Calculated properties

## Ni8AlSi2 [Immm]
DFT-r2SCAN results
magnetization M: 0.00 μB per atom